Computed values

rhombohedral N3S3F3 (space group R-3, rhombohedral), (2-1-13) surface / r2SCAN+rVV10 / surface energy σ: 0.14 J m⁻²
rhombohedral Pt8BaK3 (space group R3m, rhombohedral) / r2SCAN meta-GGA / computed bandgap energy: 0.00 eV
rhombohedral Rh3NiCe2 (space group R-3m, rhombohedral), (12-32) surface / r2SCAN meta-GGA / surface energy σ: 1.50 J m⁻²
orthorhombic Ru2YSiC (space group Cmcm, orthorhombic), (111) surface / r2SCAN+rVV10 / surface energy σ: 2.36 J m⁻²
cubic Co20Mn3B6 (space group Fm-3m, cubic), (100) surface / r2SCAN meta-GGA / surface energy σ: 2.62 J m⁻²
trigonal ZnMg2O3 (space group P-3m1, trigonal) / HSE06 hybrid DFT (remark: or more) / smallest HSE06 direct gap between the first and second conduction bands near the band edge: 3 eV
trigonal AlTaTiC (space group P-3m1, trigonal) / r2SCAN meta-GGA / crystal density: 7.90 g/cm^3 / signed distance to the hull of all other phases (positive above): 30 meV atom⁻¹ / atomisation energy per atom: 6.64 eV per atom / electronic density of states at the Fermi level N(EF): 0.24 per eV per atom
tetragonal Dy2Ba3O6 (space group I4/mmm, tetragonal) / HSE06 hybrid DFT (remark: 4f levels left out) / computed bandgap energy: 4.07 eV
trigonal In2Zn3Se6 (space group P3m1, trigonal) / HSE06 hybrid DFT / computed minimum vertical gap between the valence and conduction bands: 0.40 eV
LiBaP (space group P63/mmc) / r2SCAN meta-GGA / volume per atom: 25.7 A^3/atom
hexagonal Pt2Te (space group P6_3/mmc, hexagonal), arsenic interstitial / r2SCAN meta-GGA (remark: sensitive to the k-mesh, with the framework broken) / binding energy of a single interstitial As atom: -0.85 eV
monoclinic In3AsO7 (space group P2_1/m, monoclinic), (12-1) surface / r2SCAN meta-GGA / surface energy σ: 1.00 J m⁻²
orthorhombic Nb2TaC3 (space group Immm, orthorhombic) / r2SCAN meta-GGA / shear modulus of elasticity: 221 GPa / Young's modulus of elasticity: 540 GPa
orthorhombic Fe10OF19 (space group Amm2, orthorhombic) / r2SCAN+U+rVV10 / formation enthalpy: -2.49 eV per atom
hexagonal Rh3W (space group P6_3/mmc, hexagonal) / r2SCAN meta-GGA / magnetic moment: 0.00 μ_B/atom
triclinic Co15PbBa16O48 (space group P-1, triclinic) / r2SCAN+U (remark: the magnetic order is undecided) / magnetic moment: 0.04 μ_B/atom